Tin incorporated on the hafnium sublattice in monoclinic HfO<sub>2</sub> in #14 (charge -1, spin 1/2, about C1 symmetry, nucleus: Hf with 7 O at 2.06 to 2.23 Å, 4.0 Å from the atom with the most spin, mean of 2 alike) was studied in DD-PBE0 on HSE06 geometries (remark: this charge is never the stable one; the isotropic part lacks core polarization), where its isotropic ¹⁷⁷Hf hyperfine coupling a equals 7.11 MHz and its axial ¹⁷⁷Hf hyperfine coupling b (A∥ = a + 2b) equals 0.76 MHz.
A vacancy of Zr in HfZrO4 in Pc (polar orthorhombic phase, Hf and Zr in alternate (001) planes, charge -1, spin 1/2, about C1 symmetry, nucleus: Hf with 7 O at 2.06 to 2.38 Å, 3.23 Å from the atom with the most spin) was studied in r²SCAN on HSE06 geometries (remark: the state is in doubt; the isotropic part lacks core polarization), where its isotropic ¹⁷⁷Hf hyperfine coupling a equals -6.37 MHz and its axial ¹⁷⁷Hf hyperfine coupling b (A∥ = a + 2b) equals -0.15 MHz.
Within DD-PBE0 on HSE06 geometries, boron incorporated on the silicon sublattice in tetragonal HfSiO<sub>4</sub> in #141 (charge +1, spin 1, about C2v symmetry, nucleus: Hf with 8 O at 2.05 to 2.32 Å, 2.32 Å from the atom with the most spin, mean of 2 alike) (remark: a lower, rearranged state exists; the isotropic part lacks core polarization) is found to have an isotropic ¹⁷⁷Hf hyperfine coupling a of -5.46 MHz and an axial ¹⁷⁷Hf hyperfine coupling b (A∥ = a + 2b) of -0.36 MHz.